Computed values

- a-SiO2 (4.1 OH/nm²), reaction O-H* + SiMe2(nBu)(NMe2) → O-SiMe2(nBu)* + HNMe2 (SiMe2(nBu)(NMe2) = butyl(dimethylamino)dimethylsilane), 10 Pa gas pressure, 1.45 nm² cell: transition-state theory on HSE06-D3(BJ)//r2SCAN+rVV10 (remark: r2SCAN+rVV10 missed its lab check on sticking probabilities; one patch of a glass that a learned potential made; the slab has a lower form; with estimated vibrations) log10 of net reaction events per site per second at 150 °C, disregarding competing reactions 2.2, log10 of net reaction events per site per second at 250 °C, disregarding competing reactions 1.1, log10 of net reaction events per site per second at 350 °C, disregarding competing reactions 0.4, log10 of net reaction events per site per second at 450 °C, disregarding competing reactions -0.2
- Ru5Nb3B2 [P4/mbm], after r2SCAN structural relaxation: PBEsol + Boltzmann transport with a constant mean free path (remark: the same calculation in r2SCAN missed its lab check; so anisotropic that a polycrystal's value can lie far from the mean) 295 K Hall concentration (unsigned, from the mean Hall coefficient) 0.251 ×10²² cm⁻³
- 3C-SiC [F-43m], Na substitutional on C, off-centre Na configuration, q = +3, n_def = 1 × 10^20 cm^-3, phonon–electron scattering omitted: PBEsol (partly with r2SCAN force constants) + T-matrix and Boltzmann transport (remark: the same calculation in r2SCAN missed its lab check on dopants that give free carriers; the defect's scattering is probably a little low; from a small supercell, whose images affect the defect strongly; rough, as a distortion around the defect is nearly unstable) lattice thermal conductivity at room temperature with defect scattering from force-constant changes only 151 W m⁻¹ K⁻¹
- Ge (Fd-3m) doped with 0.781 at.% substitutional Bi (3.4×10²⁰ cm⁻³), periodic charge-neutral doping, pristine r2SCAN lattice constants, SOC not included, using the L-valley conduction band edge: TASK on r2SCAN geometries (remark: not checked against measurements; the sampled k-points may miss some valleys) Fermi level position above the CBM (pristine host, same electron density, compensating jellium) 0.276 eV
- F on O's site in a stack of orthorhombic Hf0.5Zr0.5O2 between W(001) electrodes with 6.0 more O per nm², interface #1, 2.4 Å from the electrode's outermost atomic layer, first shell of 1 W and 2 Zr, 7.5×10¹³/cm²: HSE06 (remark: one site in one model) number of electrons transferred from the defect to the electrode (Bader) 0.49, qB(F), the net Bader charge -0.80 e
- [CoCl5(OH)]³⁻(aq), singlet with an octahedral ligand arrangement: ωB97M-V/SMD//B3LYP-D4 with 12 explicit outer waters (remark: a closed shell was kept, though an open one is lower; a species often fell apart among outer waters) Σq_IAO(outer H2O) -0.67 e
- Ni–La pair (neutral atoms, isolated), head-on approach along the lowest potential curve found, at the stated c.m. energy: scalar-relativistic PBE0 (remark: not checked against measurements) r_min at 1 eV 1.698 Å, r_min at 3 eV 1.625 Å, r_min at 10 eV 1.481 Å, r_min at 30 eV 1.296 Å, r_min at 100 eV 1.065 Å, r_min at 300 eV 0.858 Å
- V_O + 2 H near the amorphous SiO2/amorphous InGaZnO4 interface, model 2, 6.6 Å deep in a-InGaZnO4, measured from interface 1: HSE06 (remark: one site in one model; shallow levels aren't counted; the passivant doesn't stay bonded at the defect; includes a wider rearrangement of the stack) only stable charge state within the gap of amorphous InGaZnO4 4 e
- amorphous In-Ga-Zn oxide (In:Ga:Zn = 2:2:1), O atom (bonded to 1 In and 2 Ga at 1.85 to 2.16 Å), defect-free, quenched sample 2: r2SCAN with semicore states (remark: such values missed their lab check; a learned potential made the glass) ¹⁷O NMR quadrupolar coupling parameter C_Q 5.44 MHz
- the reactant complex of the gas-phase oxidative addition Mo(CH2CHCH2)Cp(CO) + CH3OH → MoH(CH2CHCH2)(CH3O)Cp(CO), singlet: ωB97M-V//ωB97X-D3(BJ) (remark: not checked against measurements) enthalpy minus the summed enthalpies of the isolated reactants, all at 298 K -86.5 kJ mol⁻¹
- interstitial H in amorphous In-Zn oxide (In:Zn = 1:5), 150-atom sample no. 2: HSE06 (relaxed in HSE06) (remark: a learned potential made the glass; the activation energy is too high, to judge by measurements) long-range migration barrier from the lowest-energy site, charge state +1 1.30 eV
- amorphous In-Zn mixed oxide with a molar In-to-Zn ratio of 2:1, Zn atom (bonded to 3 O; to 4 O without the defect; 2.39 Å from the defect) at an O vacancy holding one H (charge -1; as H on metal; the missing O was bonded to 3 In; nearest metals In at 1.5 Å, In at 2.1 Å, In at 2.4 Å, Zn at 2.4 Å and In at 3.6 Å): LAK on r2SCAN geometries (remark: such values missed their lab check; a learned potential made the glass; it may ionize in a larger cell; metals trap two of the electrons, and in HSE06 such forms are almost never as stable as charge +1; includes a lasting rearrangement of the glass) nuclear quadrupole coupling constant C_Q of ⁶⁷Zn 46.5 MHz
- bare Mo(110), HCOOH adsorbed, 1.12 nm² cell: r2SCAN+rVV10 difference in cell dipole moment, after minus before adsorption (positive if its positive end points outward) 0.25 e Å, ΔΦ_ads -0.43 eV, zero-point vibrational energy correction to E_ads 0.00 eV, entropy of adsorption in the harmonic approximation at 250 °C and 1 bar -187 J/(mol K)
- gaseous Ge(OH)(OiPr)⁺, doublet, cation of: hydroxo(isopropoxo)germanium: ωB97X-D3(BJ) zero-point energy 3.036 eV
- Si nitride Si-N scission by H2SO4 (Si(NH2)2F-NHSiH3 cluster, aqueous phase), 1 M pre-complexed etchant, +3 explicit H2O, associative route: ωB97M-V/SMD//B3LYP-D4 (remark: this method missed its lab check; in ωB97M-V/SMD it lies below a neighboring minimum, so is no barrier from that side) Gibbs free energy change from the isolated reactants to the second transition state (hydrogen transfer) at 25 °C -28.5 kJ mol⁻¹, relative Gibbs energy of the third transition state (hydrogen transfer, 25 °C, separated reactants = 0) -47.6 kJ mol⁻¹, G_rel (TS5, H transfer, 25 °C, zero at separated reactants) -71.9 kJ mol⁻¹
- Si, Ir at a substitutional site, neutral charge state, 1 unpaired electron, defect concentration 1 × 10²⁰ cm⁻³, T = 300 K, RTA: PBEsol (partly with r2SCAN force constants) + T-matrix and Boltzmann transport (remark: the same calculation in r2SCAN missed its lab check; leaves out scattering by the defect's spin or reorientation; rough, as its electronic state depends on the k-points) cut-off frequency below which phonon modes account for 50% of the lattice heat conduction 3.1 THz, phonon mean free path (MFP) at which cumulative κ reaches 50% of the total 72 nm
- a-HfO2 (6.7 OH/nm²), (cyclopentadienyl)tris(dimethylamido)hafnium adsorbed on a full inhibitor layer of ethanol (bound by EtOH + OH* → C2H5O* + H2O; 5.9 per nm²), supercell area of 1.19 nm²: transition-state theory on rev-vdW-DF2//r2SCAN+rVV10 (remark: not checked against measurements; one patch of a glass that a learned potential made; with estimated vibrations) log10 of the rate coefficient for molecular desorption in s⁻¹ at 150 °C 12.1
- Ru [P6_3/mmc], Br–vacancy complex: RPBE on rescaled r2SCAN geometries (remark: not checked against measurements; the small cell strains the interstitial, raising its energy) log10 of the vacancy-to-host-atom ratio at which half of the bromine is trapped at 100 °C -107.3, log10 of the vacancy-to-host-atom ratio at which half of the bromine is trapped at 400 °C -60.2, log10 of the vacancy-to-host-atom ratio at which half of the bromine is trapped at 800 °C -38.4
- Re2Al [I4/mmm], randomly placed Re vacancies, 6.2 per 100 lattice sites, or 9% of the Re sites: PBEsol typical nearest-neighbour Al–Al separation 2.87 Å, typical nearest-neighbor distance from Al to Re 2.62 Å, typical nearest-neighbour Re–Re separation 2.56 Å
- amorphous In-Ga-Zn-O (In:Ga:Zn = 5:1:6), O atom (neighbours Zn at 1.98 Å (which has 5 O), Zn at 1.99 Å (5 O), Zn at 2.00 Å (5 O), In at 2.12 Å (5 O)), quenched structure 4, no defects, broadening of 1 eV, energy axis shifted so the ZnO peak matches experiment: r2SCAN with a full core hole (remark: not checked against measurements; a learned potential made the glass) peak absorption cross section at the oxygen K edge (1st peak out of 3) 1.18 Mb, O K-edge XANES peak height (absolute cross section, 2nd of 3 peaks) 0.47 Mb, oxygen K-edge X-ray absorption cross section at peak 3 of 3 0.49 Mb
- fluorosilicate glass (SiOF) with 7 atomic percent fluorine (model composition Si36F8O68), one HCl molecule, at the transition state in the bottleneck of one simulation cell, within a ring of 11 Si and 11 O, centered 1.74 Å from the nearest atom of the unperturbed glass, shortest contact H···O 1.82 Å: r2SCAN+rVV10 (remark: the glass is a bond-switching model) molecular Bader charge 0.01 e, molecular bond length d 1.290 Å, max. glass-atom displacement 1.01 Å, host strain energy 0.68 eV
- tetragonal P42/nmc HfO2 with Si and Sn substituting 3.12% and 3.12% of the cations, respectively, cell and ions relaxed to zero stress, single Hf30SiSnO64 SQS cell: PBEsol (remark: not checked against measurements; the tetragonal cell is distorted, and is tetragonal only on average) mean optical dielectric constant 5.08
- C2H5/Rh(211): rev-vdW-DF2 Bader net charge Q_ads -0.13 e, change in work function due to adsorption of one adsorbate per 1.07 nm² -0.36 eV, largest harmonic frequency of the adsorbed species 3002 cm^-1
- TaC(100)-supported Ag_4 cluster (bare support), minimum-energy configuration found, non-reacted with the surface: r2SCAN+rVV10 (remark: this method missed its lab check) energy per atom to break the cluster up completely into isolated adatoms on the surface 0.61 eV, energy required to detach a single atom from the cluster onto the bare surface as an isolated adatom 1.14 eV, excess energy per atom relative to the bulk metal 0.74 eV, cluster binding energy per atom with respect to atoms in vacuum (> 0 if bound) 2.43 eV, fragmentation energy into adsorbed clusters of 2 and 2 atoms 1.40 eV
- amorphous In-Ga-Zn oxide (In:Ga:Zn = 3:1:2), O atom (neighbours Ga at 1.85 Å (which has 4 O), Zn at 1.94 Å (4 O), In at 2.06 Å (5 O)), defect-free, quenched sample 3: LAK ΔSCF on r2SCAN geometries (remark: not checked against measurements; a learned potential made the glass) core-electron binding energy shift ΔCEBE of O 1s from the O mean in the defect-free film 0.46 eV
- product complex of the gas-phase protolysis Cu(acac)2 + HI → Cu(acac)I + Hacac, doublet; Hacac: acetylacetone (enol), acac: acetylacetonate: ωB97M-V//ωB97X-D3(BJ) (remark: not checked against measurements) enthalpy minus the summed enthalpies of the isolated reactants, all at 298 K -57.6 kJ mol⁻¹
- thiophene adsorbed on fluorinated α-Al2O3(0001), with 15.3 bridging F per nm², intact molecule, surface coverage 0.73 nm^-2: r2SCAN+rVV10 min. nonbonded d(C···Al), C in adsorbate, Al in surface 3.68 Å
- ZnO, Si substitutional on Zn adjacent to a Mg substitutional on Zn, charge +2, atom: O with 1 Si at 1.67 Å, 1 Mg at 2.06 Å and 2 Zn at 2.15 Å, 1.7 Å from the defect: r2SCAN ΔSCF (remark: such values missed their lab check) O 1s core-level binding energy shift from the defect-free crystal 2.22 eV, O 1s BE shift due to initial-state effects, relative to the perfect lattice 1.65 eV, core-hole screening component of the oxygen 1s XPS chemical shift vs. the defect-free crystal 0.57 eV
- gaseous WPhF5: PBE0-D3(BJ) W-C bond distance, center to ligand 2.102 Å, minimum W-F distance from the central atom to a ligand 1.838 Å, longest W–F distance from central atom to ligand 1.875 Å, partial charge on the central W from IAO population analysis 2.33 e, q(W) of the central atom from Bader analysis 3.32 e
- outward hopping of N atoms at the Al3Sc(111) surface with Al/Sc termination, 1.1 N atoms/nm², from the lowest-energy site at a depth of 2.15–4.3 Å to the lowest-energy site within 2.15 Å below the surface: r2SCAN+rVV10 + harmonic transition-state theory on rescaled rev-vdW-DF2 geometries and vibrations (remark: not checked against measurements) log10 k (k in s⁻¹) at 200 °C 0.5, log10 k (k in s⁻¹) at 300 °C 2.7, log10 k (k in s⁻¹) at 400 °C 4.2
- amorphous In-Ga-Zn-O (In:Ga:Zn = 1:3:2), Ga atom (bonded to 4 O; to 5 O without the defect; 2.20 Å from the defect) at an O vacancy holding one H (charge -1; as H on metal; the missing O was bonded to 3 Ga and 1 Zn; nearest metals Ga at 2.0 Å, Ga at 2.2 Å, Ga at 2.4 Å, Zn at 2.4 Å and Ga at 3.0 Å): LAK on r2SCAN geometries (remark: such values missed their lab check; a learned potential made the glass; it may ionize in a larger cell; metals trap two of the electrons, and in HSE06 such forms are almost never as stable as charge +1; includes a lasting rearrangement of the glass) ⁷¹Ga quadrupolar coupling constant C_Q 15.2 MHz
- bare RuAl(110), C atom (bonded to N and 3 C) of intact adsorbed tBuNH2, coverage 1.00 per nm²: r2SCAN ΔSCF on r2SCAN+rVV10 geometries (remark: not checked against measurements; the hole is probably overscreened in this small cell) core-level C 1s binding-energy shift (relative to C bonded to N and 3 C in gaseous tBuNH2, after adding the adsorbate-free surface's work function) -0.18 eV, final-state (screening) part of the C 1s shift (relative to C bonded to N and 3 C in gaseous tBuNH2, after adding the adsorbate-free surface's work function) -1.93 eV